DFT results

[HSE06@PBE] Li5PS4Cl2 (space group Amm2, no. 38), -4.5% strain along [010], no Poisson relaxation: calculated electronic band gap = 3.6 eV
[hybrid DFT (HSE06)] La4GeAsTe2 (space group P2/m, no. 10), biaxially strained by +0.5% in the (010) plane: calculated electronic band gap = 0.0 eV
[r2SCAN+rVV10] AgAuGa2O4 (silver gold gallium oxide) (space group C2, no. 5): calculated electronic band gap = 0.8 eV
[evGW0@PBEsol] KFeAlH6 (potassium iron aluminum hydride) (space group P312, no. 149): calculated electronic band gap = 2.4 eV
[rVV10] AlN (space group Fm-3m), -1.5% uniaxial strain along [001]: calculated electronic band gap = 4.1 eV; vs observed: unstrained AlN (hexagonal, P63mc): band gap = 6.0 eV
[hybrid DFT (HSE06)] Pb2CoTeO6 (space group R-3, no. 148), under uniaxial strain of +2.4% in the [0001] direction: calculated electronic band gap = 3.4 eV
[AM05] MgMnPd2 (space group R-3m): calculated electronic band gap = 0.0 eV
[DFT (r2SCAN)] ordered Zn0.2Hg0.8S0.4Se0.6 (space group Imm2, no. 44): calculated electronic band gap = 0.0 eV
[hybrid DFT (HSE06)] Ga3PAsSb (space group P3m1, no. 156), +2% strain along [0001], no Poisson relaxation: calculated electronic band gap = 0.2 eV
[DFT (PBEsol)] WIr4 (space group I4/m), on the lattice of WAu4: calculated electronic band gap = 0.0 eV
[hybrid DFT (HSE06)] Zr-Hf-Co compound ZrHf4Co (space group P4/mmm, no. 123), under uniaxial strain of -2.4% in the [001] direction: calculated electronic band gap = 0.0 eV
[evGW@r2SCAN] gamma-lead tetragermanate: calculated electronic band gap = 6.1 eV
[HSE06+D3(BJ)] C12H12S4 (space group P21/c, no. 14), pressurized to 8 GPa (remark: doubtful: the cell isn't fully relaxed): calculated electronic band gap = 1.6 eV
[hybrid DFT (HSE06)] Ag-Zn compound Ag7Zn3 (space group C2/m, no. 12), biaxially strained by -1% in the (001) plane: calculated electronic band gap = 0.0 eV
[r2SCAN0] ordered LiTaSe0.5Te1.5 (space group P3m1, no. 156), pressurized to 2 GPa: calculated electronic band gap = 1.7 eV
[MS1] ordered YTa0.5Nb0.5Si (space group P-4m2, no. 115): calculated electronic band gap = 0.0 eV